{"formula": "ferroelectric orthorhombic hafnium(IV) oxide", "case": "point defect F_O, charge 0, spin 1/2, on the O site with 3 Hf at a mean 2.10 Å, about C1 symmetry, nucleus: Hf with 7 O at 2.06 to 2.22 Å, 3.38 Å from the atom with the most spin", "xc": "r2SCAN on HSE06 geometries", "remark": "hardly checked against measurements for such a metal; this charge is never the stable one; the electron may be partly the host's own; the orbital term is left out, and may be large; the isotropic part lacks core polarization", "A_iso(¹⁷⁷Hf) [MHz]": 26.8, "axial hyperfine constant b of hafnium-177 with A∥ = a + 2b [MHz]": -0.93}